Computed values

Crystal & Symmetry & Case & Theory & Remark & Result \\
\hline
polar orthorhombic (Pca21) Hf0.5Zr0.5O2 with Gd on 12.5% of the cation sites and compensating vacancies on 3.12% of the O sites & - & (111) film at 0% biaxial strain, one quasi-random Hf14Zr14Gd4O62 cell, single domain, axis 1 the long one and 3 along the polarization as counted from fluorite & r2SCAN+rVV10 & not checked against measurements & elastic constant C44 74 GPa; elastic constant C55 62 GPa; elastic constant C66 98 GPa \\
low-density amorphous InGaZnO4 (5.53 g/cm³) & - & O atom (bonded to 1 Ga and 2 Zn; 2.62 Å from the defect) at interstitial H (charge -1; as H on metal; nearest metals Zn at 1.7 Å, Zn at 1.9 Å, Zn at 2.1 Å, Ga at 2.7 Å and Zn at 2.7 Å) & r²SCAN & not checked against measurements; a learned potential made the glass; usually not the lowest form at this charge; without the cell's charged background, about 0.2 eV higher per unit of positive charge; with the core hole its sign may differ & initial-state contribution to the O 1s binding energy shift from the average over O atoms in the defect-free film -0.60 eV; initial-state oxygen 1s core-electron binding energy minus that of the same atom without the defect -0.22 eV \\
gas-phase fragmentation of SiF3(OSiH3)⁺ to F⁺ and neutral SiF2(OSiH3) & - & - & ωB97M-V//ωB97X-D3(BJ) & not checked against measurements & ΔE of dissociation at 0 K 13.29 eV \\
molybdenum phosphide & P-6m2 & 1/3[2-1-10](01-11) slip & LDA on r2SCAN geometries & not checked against measurements & unstable stacking energy, atoms relaxed only perpendicular to the fault plane 2189 mJ/m² \\
ScAl7N8 & Cm & Zn_i, an ordered alloy & DD-RSH-CAM & a lower state may be missing; this method missed its lab check & E(0/2+) - E_VBM 4.45 eV; E_CBM - E(0/2+) 1.56 eV \\
loss of one H atom from adsorbed C2H2 to the N/Ti-terminated TiN(100) surface, leaving CHC* and H* & - & - & RPBE//rev-vdW-DF2 & not checked against measurements & reaction energy for separately adsorbed reactants and products 0.09 eV \\
zinc oxide & P6_3mc & wurtzite structure, in shear on (11-22) along [11-2-3], other stresses relaxed & HSE06 on r2SCAN geometries & the same calculation in r2SCAN missed its lab check & theoretical strength in shear τth (estimated at the strain of the r²SCAN stress peak) 6.29 GPa \\
CHNH* decomposition to HCN* + H* on the Si termination of C49-TiSi2(021) in the a < c < b cell setting & - & - & optB88-vdW//rev-vdW-DF2 & the same calculation in rev-vdW-DF2 missed its lab check & transition-state energy relative to the adsorbed reactant 0.87 eV \\
the gas-phase dissociative electron attachment e⁻ + CrOBr → CrBr⁻ + O & - & - & CCSD(T)//ωB97X-D3(BJ) & not checked against measurements; some of this molecule's thresholds have a large triples correction; a ground state's spin is unsure & thermochemical threshold at 0 K 3.89 eV \\
the aqueous cleavage of the Si-O bond of Si(OH)3-OZr(OH)3 (a cluster model of a silicate of Zr) by water & - & 3 further explicit waters, in pure water, associative path & r2SCAN-D4/SMD//B3LYP-D4 & this method missed its lab check; the change with temperature is unreliable; the metal has fewer neighbors than in many solids, so may react far more easily than its film; the metal may hold too few waters; forms with a further bridge, which can be much lower, were left out & log10 of the pseudo-first-order Eyring rate constant per bond in s⁻¹ at 80 °C in pure water 2.0; log10 of the pseudo-first-order Eyring rate constant per bond in s⁻¹ at 160 °C in pure water 3.7 \\
BH adsorbed on Ir(211) & - & - & optB88-vdW//rev-vdW-DF2 & the same calculation in rev-vdW-DF2 missed its lab check & formation energy w.r.t. BH3(g) + H2(g) -2.33 eV \\
MnP-structured PdSi(010) with a thin TiN capping layer made by melt-quenching & - & layer of 44 atoms per nm², mean of 2 samples, 137 Å² surface cell & r2SCAN + Boltzmann transport & this method missed its lab check on pure metals; a learned potential made the layer; so thin a layer can crystallize, which makes the result depend on the cell; a lower electronic state was found but not used & surface diffuseness 1 − p (0 = fully specular) 0.904; surface-scattering contribution to the resistivity–thickness product per surface, thick-film limit, averaged over current directions 20.77 μΩ cm nm; (ρ_film − ρ0)·t/2 for a thick film with two identical surfaces, j ∥ [100] 15.54 μΩ cm nm; (ρ_film − ρ0)·t/2 for a thick film with two identical surfaces, j ∥ [001] 26.02 μΩ cm nm \\
low quartz (silica) & - & Cu_i, net spin 1 μB at charge 0 and 0 μB at charge -1, in a metastable form at charge -1 & HSE & one charge is never the lowest (negative U); such values missed their lab check & full width at half maximum of the emission band at 0 K for hole capture at charge -1 0.63 eV \\
clean Pt(111) & - & ordered monolayer of the thiol C11H24S (R-SH → RS* + ½ H2, R = undecyl), 3.75 molecules per nm², 1 per cell & optB88-vdW on rev-vdW-DF2 geometries & this kind of calculation missed its lab check; such changes were mostly too negative; noisy by about 0.05 eV & ΔWF upon coating -2.04 eV \\
Al-doped polar orthorhombic Hf0.5Zr0.5O2 (Pca2₁) with Al on 12.5% of cation sites and charge-compensating vacancies on 3.12% of O sites & - & (001) film at 0% biaxial strain, one quasi-random Hf14Zr14Al4O62 cell, single domain, axis 1 the long one and 3 along the polarization as counted from fluorite & r2SCAN+rVV10 & a more distorted form of the stress-free polar phase is lower; linear only in small strains & e33 (clamped-ion) 0.48 C m⁻²; e33 (internal-strain contribution) -5.37 C m⁻²; clamped-ion component C33 of the elastic tensor 446 GPa \\
CH3CH2C adsorbed on the ScSi (010) face terminated by scandium and silicon (c axis shortest, b axis longest) & - & - & rev-vdW-DF2 & the program warned about an electronic state & q_ads (Bader) -1.72 e; adsorption-induced work function shift Δφ for a surface area of 1.16 nm² per adsorbate 0.01 eV; largest harmonic frequency of the adsorbed species 2994 cm^-1 \\